First-principles data

## M-phase (P21/c) HfO2 (001) film with 6 layers of metal ions and vacuum on both sides, surface loading of 1 HF for every 26 Å² of each face
LDA on r2SCAN+rVV10 geometries results
remark: not checked against measurements
surface energy (mean of both faces, relative to the crystal and free HF at 0 K): 0.18 J/m^2
energy above the monoclinic bulk (space group P21/c), with HF referenced to the free molecule at 0 K: 50.8 meV per cation
adsorption energy per HF relative to the bare film (negative if favorable): -2.967 eV

## free-standing Hf0.5Zr0.5O2 slab (parent phase: antipolar orthorhombic Pbca, orientation: (010), cation layers: 8), indices in the a, b, c = 10.0, 5.2, 5.1 Å setting, Hf/Zr alternating plane by plane, adsorbate-free
r2SCAN on r2SCAN+rVV10 geometries results
remark: not checked against measurements
surface energy (mean of both faces): 1.82 J/m^2
ΔE vs. bulk monoclinic (P21/c): 402.0 meV per cation
energy of the uncleaved crystal above the bulk monoclinic phase (space group P21/c): 40.9 meV per cation
absolute difference in E_vac between the top and bottom surfaces: 0.98 eV

## a free-standing (011) film of 8 cation layers cut from antipolar orthorhombic (Pbca) ZrO2, indexed on a 10.1 × 5.3 × 5.1 Å cell, with 3 H2O taken up on each face per 74 Å² cell
LDA on r2SCAN+rVV10 geometries results
remark: the same calculation in r2SCAN+rVV10 missed its lab check
surface energy (mean of both faces, relative to the crystal and free H2O at 0 K): 0.49 J/m^2
adsorption energy per H2O relative to the bare film (negative if favorable): -2.142 eV